| Crystal | Symmetry | System | Method | Result | experimental value |
|---|---|---|---|---|---|
| WRh | Pmma | +2.4% biaxial strain in the (010) plane, other dimensions held | GGA-PBEsol | average DOS within approximately ±0.2 eV of the Fermi level 0.759 states/eV per atom; average v_F 5.069 10⁵ m/s; energy difference ΔE with respect to the unstrained lattice 38.12 meV atom⁻¹; mean in-plane stress (negative in compression) 16.63 GPa | - |
| LuRhAu2 | P4/mmm | - | SCAN | average DOS within approximately ±0.2 eV of the Fermi level 0.130 states/eV per atom | - |
| AgZnIn intermetallic | F-43m | - | SG4 | average DOS within approximately ±0.2 eV of the Fermi level 0.342 states/eV per atom; average v_F 12.70 10⁵ m/s | - |
| calcium hafnium zirconium phosphide Ca2HfZrP4 | P2/m | on the lattice of Sr2HfZrP4 | BEEF-vdW | average DOS within approximately ±0.2 eV of the Fermi level 0.116 states/eV per atom | - |
| zirconium silicide ZrSi2 | Cmcm | - | r²SCAN | average DOS within approximately ±0.2 eV of the Fermi level 0.222 states/eV per atom; orientationally averaged unscreened plasma frequency 3.753 eV; mean ρ_0 × λ over crystal directions 23.80 10⁻¹⁶ Ω m² | - |
| AuInSb2 | P4/mmm | - | r²SCAN | average DOS within approximately ±0.2 eV of the Fermi level 0.433 states/eV per atom | - |
| Ti3Hf intermetallic | Amm2 | on the lattice of Ti3Nb | OFR2 | average DOS within approximately ±0.2 eV of the Fermi level 1.148 states/eV per atom; average v_F 2.595 10⁵ m/s | - |
| AgCuSn intermetallic | Cc | on the lattice of AgCuAl | HSE | average DOS within approximately ±0.2 eV of the Fermi level 0.209 states/eV per atom | - |
| lanthanum nickel phosphide LaNi2P2 | I4/mmm | at 2.5 GPa | GGA-PBEsol | average DOS within approximately ±0.2 eV of the Fermi level 0.363 states/eV per atom; orientationally averaged unscreened plasma frequency 4.072 eV; intraband plasma energy for polarisation parallel to the basal plane 3.877 eV; c-axis unscreened plasma energy 4.435 eV; mean ρ_0 × λ over crystal directions 14.90 10⁻¹⁶ Ω m²; bulk resistivity × MFP, basal plane 16.49 10⁻¹⁶ Ω m² | - |
| YZnSn2 | P4/nmm | +0.5% biaxial strain in the (001) plane | HSE | average DOS within approximately ±0.2 eV of the Fermi level 0.354 states/eV per atom; energy difference ΔE with respect to the unstrained lattice 0.183 meV atom⁻¹; mean in-plane stress (negative in compression) 0.559 GPa | - |
| Pt3Au intermetallic | P-6m2 | - | r2SCAN+rVV10 | average DOS within approximately ±0.2 eV of the Fermi level 1.240 states/eV per atom; average v_F 3.832 10⁵ m/s | - |
| TiV2SiC4 | P3m1 | +2.25% uniaxial strain along [0001] | MS-PBEl | average DOS within approximately ±0.2 eV of the Fermi level 0.473 states/eV per atom; energy difference ΔE with respect to the unstrained lattice 4.486 meV atom⁻¹; uniaxial normal stress (compression negative) 5.431 GPa | - |
| YTiAl4 intermetallic | F-43m | on the lattice of YScAl4 | HSE | average DOS within approximately ±0.2 eV of the Fermi level 0.368 states/eV per atom | - |
| nickel tin antimonide Ni2SnSb | R-3m | - | AM05 | average DOS within approximately ±0.2 eV of the Fermi level 0.631 states/eV per atom; average v_F 7.279 10⁵ m/s | - |
| SnZrS2Te2 | P3m1 | +1.5% uniaxial strain along [11-20] | SCAN+rVV10 | average DOS within approximately ±0.2 eV of the Fermi level 0.190 states/eV per atom; energy difference ΔE with respect to the unstrained lattice 0.399 meV atom⁻¹; uniaxial normal stress (compression negative) 0.809 GPa | - |
| K | Im-3m | -1% biaxial strain in the (001) plane | r2SCAN+rVV10 | average DOS within approximately ±0.2 eV of the Fermi level 0.699 states/eV per atom; average v_F 8.914 10⁵ m/s; energy difference ΔE with respect to the unstrained lattice 0.193 meV atom⁻¹; mean in-plane stress (negative in compression) -0.026 GPa | - |
| manganese platinum germanide Mn2PtGe | P4/mmm | - | r2SCAN+SOC | average DOS within approximately ±0.2 eV of the Fermi level 0.509 states/eV per atom; largest single-site spin moment (m_max) 3.880 μB; largest single-atom μ_orb (magnitude) 0.013 μB | - |
| tantalum zirconium tungsten carbide Ta2ZrWC2 | P3m1 | on the lattice of Ta2NbWC2 | MS-B86bl | average DOS within approximately ±0.2 eV of the Fermi level 0.274 states/eV per atom | - |
| Nb | Fddd | at 9 GPa | WC | average DOS within approximately ±0.2 eV of the Fermi level 1.043 states/eV per atom; average v_F 5.959 10⁵ m/s | - |
| TiNbSi2 | Immm | - | HSE | average DOS within approximately ±0.2 eV of the Fermi level 0.337 states/eV per atom; average v_F 6.917 10⁵ m/s | - |
| Al3GaN2As2 | Amm2 | - | DFT-LDA | average DOS within approximately ±0.2 eV of the Fermi level 0.175 states/eV per atom | - |
| NiAuIn intermetallic | Imma | +3% uniaxial strain along [010] | HISS+SOC | average DOS within approximately ±0.2 eV of the Fermi level 0.312 states/eV per atom; energy difference ΔE with respect to the unstrained lattice 3.668 meV atom⁻¹; uniaxial normal stress (compression negative) 2.321 GPa | - |
| CaMg2Pd3 intermetallic | P4/mmm | on the lattice of CaMg2Ag3 | DFT-LDA | average DOS within approximately ±0.2 eV of the Fermi level 0.416 states/eV per atom | - |
| 1T-MnSe2 | P-3m1 | - | r²SCAN | average DOS within approximately ±0.2 eV of the Fermi level 0.288 states/eV per atom; average v_F 4.464 10⁵ m/s; spin polarisation in the vicinity of the Fermi level 79.84 %; largest single-site spin moment (m_max) 3.434 μB | MnSe2 (cubic, Pa-3): ordered moment 5 μB (for Mn, 4.2 K) |